| crystal | symmetry | system | functional | volume per atom [Å³/atom] |
|---|---|---|---|---|
| cerium nickel silicide Ce₂NiSi₃ | P-6m2 | +1.5% uniaxial strain along [11-20] | SevenNet-l3i5 (machine-learned potential) | 19.3 |
| Pb2ZrHfO6 | P4mm | - | GGA-PBEsol | 14.2 |
| BaCo2CN | Fmmm | -1.5% biaxial strain in the (001) plane | MACE-MPA-0 (machine-learned potential) | 16.8 |
| tungsten molybdenum boride W₃MoB₈ | P3m1 | -0.8% uniaxial strain along [0001] | GGA-PBE | 9.2 |
| Tl₂ClI | R-3m | - | DFT-LDA | 33.7 |
| Zn₂SSe | P3m1 | -1.5% biaxial strain in the (0001) plane | DFT-LDA | 19.7 |
| KSr2AsCl2 | P-6m2 | - | MACE-MPA-0 (machine-learned potential) | 32.2 |
| Cd3S2Te | I-4m2 | - | GGA-PBE | 29.2 |